Formula & Symmetry & System & Method & Remark & Result \\
\hline
SiO2(101) surface (α-cristobalite) bearing 4.9 OH/nm² as single silanols & - & reaction O-Co(iPr-amd)* + N2H4 → O-Co(NHNH2)* + HiPr-amd (co-reactant's ligand exchange; following O-H* + Co(iPr-amd)2 → O-Co(iPr-amd)* + HiPr-amd; the grafted Co is bonded to one O and one OH of the surface; iPr-amd = N,N'-diisopropylacetamidinato), periodic surface cell, 1.63 nm² & r2SCAN+rVV10 & not checked against measurements; the reference surface isn't in its lowest form; the reference surface relaxed to a lower form & reactant adsorption energy (negative if bound) -1.38 eV; E_rxn (separated products vs. separated reactants) 0.56 eV; energy of reaction from isolated reactants to isolated products, at the best site identified 0.39 eV; reaction energy from separated reactants to adsorbed products, before desorption -1.24 eV; desorption energy of the gas-phase product 1.79 eV \\
decomposition of CH3CH2I* to CH3CHI* + H* on the (0001) surface of ruthenium precovered with ethylbenzene at 1.3 molecules per square nanometer & - & 1.59 nm² cell, PhEt: ethylbenzene & r2SCAN+rVV10//rev-vdW-DF2 & not checked against measurements; an adsorbed state may be short-lived & ΔE_rxn (species adsorbed separately) 1.38 eV \\
Mo-doped MgZnO2 (Pmc2₁), 6.25% Mo_Mg, 1.3×10²¹ cm⁻³ & - & ordered alloy, periodic array of neutral dopants, at the undoped r2SCAN lattice, site symmetry 1, no spin-orbit coupling & DFT (r2SCAN) & the same calculation in HSE06 missed its lab check; another form is close in energy, and other methods may prefer it & calculated electron-induced band gap change in the pristine host (jellium model, equal carrier density) -0.030 eV; upward shift of the absorption onset energy (pristine host, same electron density, uniform neutralising background) 1.085 eV; m*_opt (undoped host + jellium, same electron concentration) 0.505 m₀; unscreened plasma frequency of the undoped host with the same number of electrons in a jellium background 1.90 eV \\
α-aluminium oxide & - & C-Zn pair (C_{Al}–Zn_{Al}), charge +2, spin 1, about C1 symmetry, nucleus: O with 3 Al at 1.79 to 1.88 Å, 2.51 Å from the atom with the most spin & hybrid DFT (HSE06) & - & ¹⁷O HFC principal value A_ii (lowest in magnitude) -2.49 MHz; ¹⁷O A-tensor eigenvalue of intermediate magnitude -4.48 MHz; principal component of A(¹⁷O) with the largest absolute value -19.2 MHz; core-polarization contribution to the ¹⁷O isotropic hyperfine coupling constant 4.87 MHz \\
elementary step SiH3CH3* → CH3* + SiH3* over the Si termination of TaSi2(10-12) in the presence of preadsorbed chlorine (9.2 atoms/nm²) & - & cell cross-section 1.53 nm^2 & r2SCAN+rVV10//rev-vdW-DF2 & not checked against measurements; the surface itself rearranges; the layer rearranges into a higher form than its reference, and a lower one may exist; the layer has a lower arrangement that the search missed; may include a further rebuilding of the surface; the layer is metastable & ΔE_rxn (species adsorbed separately) 1.49 eV \\
cubic RuTi & #221 & vacancy-assisted Ga migration, substitutional on the Ru site, paired with a Ru vacancy, chemical potentials limited by the elemental phases or spontaneous vacancy formation, competing compounds neglected & PBEsol on r2SCAN geometries & the same calculation in r2SCAN missed its lab check; an upper bound; diffusion in real samples may be far faster & Q with thermal equilibrium vacancies (Ru-rich limit) 6.78 eV; Q with thermal equilibrium vacancies (Ti-rich limit) 5.27 eV \\
OH-terminated Si(111) (one OH per top Si) with 5.2 OH per nm² replaced by F & - & 1.15 nm^2 surface supercell & r2SCAN+rVV10 & - & number of cleaved back bonds in the supercell 0 \\
zinc(II) oxide (ZnO) & - & N-Na pair (N_{O}–Na_{Zn}), charge +2, spin 1, about C1 symmetry, nucleus: Zn with 3 O at 1.93 Å and 1 N at 2.08 Å, 2.08 Å from the atom with the most spin & hybrid DFT (HSE06) & the isotropic part lacks core polarization & ⁶⁷Zn isotropic hyperfine interaction A_iso 6.72 MHz; axial component (A∥ − A_iso)/2 of the ⁶⁷Zn hyperfine tensor 3.27 MHz \\